B3LYP-D4/C-PCM with 12 explicit outer waters run on [Ta(C3H4O3)(OH)3(H2O)] species in an aqueous medium, octahedral, singlet, ligand bound by 1 alcohol O and 1 carboxyl O; ligand, in any protonation state: L-lactate finished: mean bond length from Ta to the ligand's alcohol O = 1.978 Å, d_av(Ta–O_carboxyl) = 2.125 angstrom, mean Ta–OH bond distance = 1.925 angstrom, mean bond length ⟨Ta–O_w⟩ = 2.255 angstrom, count of donated hydrogen bonds to outer-sphere water = 5, number of hydrogen bonds donated to the solute by outer-shell water molecules = 6
B3LYP-D4/C-PCM with 12 explicit outer waters run on [Ta(C4H4O5)(OH)3(H2O)] species in an aqueous medium, octahedral, singlet, ligand bound by 1 alcohol O and 1 carboxyl O, protonated at carboxyl O; ligand, in any protonation state: L-malate finished: mean bond length from Ta to the ligand's alcohol O = 1.965 Å, d_av(Ta–O_carboxyl) = 2.166 angstrom, mean Ta–OH bond distance = 1.922 angstrom, mean bond length ⟨Ta–O_w⟩ = 2.208 angstrom, count of donated hydrogen bonds to outer-sphere water = 4, number of hydrogen bonds donated to the solute by outer-shell water molecules = 4